First-principles data

- Zn5S2Se2Te(100) slab (I-4m2), 6.1 Å slab: PET-OMat-S (machine-learned potential) surface energy 0.33 J/m²
- TaNbC2(11-20) slab (P-6m2), 7.6 Å slab: DFT (PBEsol) surface energy 2.77 J/m²
- hexagonal GdH3O3(0001) slab, 9.1 Å slab: CHGNet 0.3.0 (machine-learned potential) surface energy 0.45 J/m²
- bismite (Bi2O3), (010) facet, 8.1 Å slab: rSCAN (remark: doubtful: it includes the strain energy of another functional's geometry) surface energy 0.33 J/m²
- B2 NiMn(110) slab (Pm-3m), 4.1 Å slab: vdW-DF-cx surface energy 2.50 J/m²
- CoSi2(11-20) slab (P-3m1), 4.2 Å slab: PET-MAD-S 1.6 (machine-learned potential) surface energy 1.42 J/m²
- L10 PdAu(110) slab, 6.0 Å slab: DFT (r2SCAN) surface energy 1.50 J/m²
- TiGe2O6(001) slab (C2), 17.3 Å slab: DFT-LDA (remark: doubtful: it includes the strain energy of another functional's geometry) surface energy 0.75 J/m²
- cuprite-type Ag2O(111) slab, 5.4 Å slab: DFT (r2SCAN) surface energy 0.67 J/m²
- MgCdSe2(11-20) slab (P3m1), 6.5 Å slab: DFT-LDA (remark: doubtful: it includes the strain energy of another functional's geometry) surface energy 0.48 J/m²
- GaAl4P4As(11-20) slab (R3m), 5.8 Å slab: AM05 (remark: doubtful: it includes the strain energy of another functional's geometry) surface energy 0.95 J/m²
- VNiF(11-20) slab (R3m), 6.6 Å slab: revPBE (remark: doubtful: it includes the strain energy of another functional's geometry) surface energy 1.08 J/m²
- C49 TiSi2(001) slab, 5.3 Å slab: optB88-vdW (remark: doubtful: it includes the strain energy of another functional's geometry) surface energy 1.72 J/m²
- Fe5Ni2 (C2/m), (100) surface, 4.1 Å film: DFT (r2SCAN) (remark: doubtful: it includes the strain energy of another functional's geometry) surface energy 2.38 J/m²
- ThSb2 (P4/nmm), (100) surface, 6.5 Å film: PET-MAD-S 1.6 (machine-learned potential) surface energy 1.18 J/m²
- AlCu(110) slab (P4/mmm), 7.9 Å slab: PET-OMAD-S (machine-learned potential) surface energy 1.27 J/m²
- Pb4S3Se(11-20) slab (R-3m), 4.3 Å slab: SevenNet-l3i5 (machine-learned potential) surface energy 0.16 J/m²
- SnGeSTe(010) slab (Cm), 8.4 Å slab: DFT (PBE) surface energy 0.21 J/m²
- SrB6 (Pm-3m), (110) surface, 11.8 Å film: DFT (PBEsol) surface energy 3.05 J/m²
- ZrTaC2 (P4/mmm), (110) surface, 6.8 Å film: DFT (PBEsol) surface energy 1.67 J/m²
- Mg2Zn4S3Te3(010) slab (Cm), 6.2 Å slab: DFT (r2SCAN) surface energy 0.26 J/m²
- Zn2SeTe(11-20) slab (R3m), 8.3 Å slab: DFT (PBE) (remark: doubtful: it includes the strain energy of another functional's geometry) surface energy 0.22 J/m²
- WTiN2(11-20) slab (P-3m1), 8.6 Å slab: DFT (PBE) surface energy 2.45 J/m²
- HfZr3N4(11-20) slab (P-6m2), 6.3 Å slab: PET-OMAD-S (machine-learned potential) surface energy 2.49 J/m²
- KNaLi2Te2 (Pmma), (110) surface, 9.3 Å film: DFT (PBEsol) surface energy 0.35 J/m²
- FeRu(110) slab (P4/mmm), 5.4 Å slab: MACE-MPA-0 (machine-learned potential) surface energy 2.35 J/m²
- Ga4AlAs5(010) slab (Cm), 8.2 Å slab: MACE-MPA-0 (machine-learned potential) surface energy 0.58 J/m²
- HfTiGe2Si2(100) slab (C2), 8.8 Å slab: optB86b-vdW (remark: doubtful: it includes the strain energy of another functional's geometry) surface energy 1.75 J/m²
- CdS (P63/mmc), (11-20) surface, 15.3 Å film: r²SCAN+D3(BJ) (remark: doubtful: it includes the strain energy of another functional's geometry) surface energy 0.71 J/m²
- MgZn3O4(010) slab (Amm2), 7.9 Å slab: SevenNet-0 (machine-learned potential) surface energy 2.42 J/m²
- RuRh(001) slab (C2/m), 4.1 Å slab: DFT (r2SCAN) surface energy 2.67 J/m²
- RbKH2(11-20) slab (R-3m), 6.2 Å slab: PBE+D3(BJ) (remark: doubtful: it includes the strain energy of another functional's geometry) surface energy 0.37 J/m²